According to BEEF-vdW, Ir3Cu2 (space group R-3m, rhombohedral) (remark: doubtful: it includes the strain energy of another functional's geometry) has a formation energy of 0.1 eV/atom.
At the rev-vdW-DF2 level, HfZrTiS6 (space group Cm) (remark: doubtful: it includes the strain energy of another functional's geometry) shows a formation energy of -1.6 eV/atom.
According to SOGGA, BaSr3O8 (space group Immm, orthorhombic) (remark: doubtful: it includes the strain energy of another functional's geometry) has a formation energy of -1.9 eV/atom.
According to HSE06, Mg3Pt7 (space group C2/m) (remark: doubtful: it includes the strain energy of another functional's geometry) has a formation energy of -0.7 eV/atom.